[r2SCAN meta-GGA] YbRhAs (P-62m): crystallographic density Dx = 10.76 g/cm^3, crystal binding energy relative to isolated atoms = 4.57 eV atom⁻¹, electronic DOS g(EF) = 1.62 per eV per atom